| Formula | Symmetry | Theory | Direct absorption edge (α = 1 μm⁻¹) [eV] | Calculated E_onset − E_g [eV] | Direct absorption edge (α = 10 μm⁻¹) [eV] | Coefficient of direct absorption for 589 nm light [per μm] | Ideal solar cell efficiency for a 0.5 μm thick absorber with direct absorption only [%] |
|---|---|---|---|---|---|---|---|
| CuZn2(PO4)2 | P-1, no. 2 | r2SCAN shifted to the HSE06 gap | 4.06 | 0.04 | 4.63 | 0.00 | 0.0 |
| Mg2P2Se6 | C2/m, no. 12 | r2SCAN+rVV10 shifted to the HSE06 gap | 3.45 | 0.56 | 3.74 | 0.00 | 1.7 |
| YOF (yttrium oxyfluoride) | Fddd, no. 70 | r2SCAN shifted to the HSE06 gap | 6.86 | 0.20 | 7.65 | 0.00 | 0.0 |
| SrUO2N | I4/mcm, no. 140 | r2SCAN shifted to the HSE06 gap | 3.71 | 0.41 | 5.27 | 0.00 | 0.6 |